According to r2SCAN, stannite Ag2ZnSiSe4 (space group I-42m) has a shear modulus of elasticity of 18 GPa and a Young's modulus E of 48 GPa.
According to r2SCAN+rVV10, BaBi3 (space group C2/m) has a shear modulus of elasticity of 17 GPa and a Young's modulus E of 43 GPa.
According to r2SCAN, CoAl6Si2 (space group P-62m) has a shear modulus of elasticity of 69 GPa and a Young's modulus E of 169 GPa.
According to PBEsol, CuAl3 (space group P4/mmm) has a shear modulus of elasticity of 53 GPa and a Young's modulus E of 135 GPa.